First-principles data

CsCl-type RuZr by rev-vdW-DF2 => near-Fermi-level density of states (DOS, window half-width ≈ 0.4 eV) 0.395 states/eV per atom
PbTe2 (space group I4/mcm) by AM05 => near-Fermi-level density of states (DOS, window half-width ≈ 0.4 eV) 0.215 states/eV per atom
Ti5Ga (space group Cmmm) by r²SCAN+SOC => near-Fermi-level density of states (DOS, window half-width ≈ 0.4 eV) 1.182 states/eV per atom
corundum-type V2O3 by optB88-vdW => near-Fermi-level density of states (DOS, window half-width ≈ 0.4 eV) 0.812 states/eV per atom, spin polarization ratio near the Fermi energy 62.12 %, highest spin magnetic moment among all atomic sites 1.786 μB [observed: ordered moment = 1.2 μB (for V)]
K4Pb2Bi3Sb (space group Cm) by DFT-r2SCAN => near-Fermi-level density of states (DOS, window half-width ≈ 0.4 eV) 0.425 states/eV per atom, highest Gamma-point phonon wavenumber of the calculated cell 142.1 cm^-1, K2PbSb2–K2PbBi2 mixing energy (Ibam endmembers as reference) 0.504 meV/atom
Sc6NiPd2Zn3 (space group Cmmm) by DFT-HSE06 => near-Fermi-level density of states (DOS, window half-width ≈ 0.4 eV) 0.506 states/eV per atom, Sc2NiZn–Sc2PdZn mixing energy (P4/mmm endmembers as reference) 6.219 meV/atom
VMoTaO6 (space group P42nm) by DFT-r2SCAN (remark: not the ground state) => near-Fermi-level density of states (DOS, window half-width ≈ 0.4 eV) 0.326 states/eV per atom, spin polarization ratio near the Fermi energy 99.96 %, highest spin magnetic moment among all atomic sites 1.614 μB
SnSi4C (space group Cm, monoclinic) by r²SCAN-L => near-Fermi-level density of states (DOS, window half-width ≈ 0.4 eV) 0.192 states/eV per atom